[PBEsol ΔSCF on r2SCAN+rVV10 geometries] uncovered (0001) face of cobalt, surface Co atom (bonded to 9 Co, and to N of the adsorbate; 0.4 Å above the adsorbate-free surface's top heavy atom) beside intact adsorbed SiMe3(NMe2), adsorbed at a surface density of 1.19 × 10¹⁴ per cm² (remark: its lab check passed, but had no case like this; about the mean of a spin-split line): core-level Co 2p3/2 binding-energy shift (relative to the substrate's own line) = -0.21 eV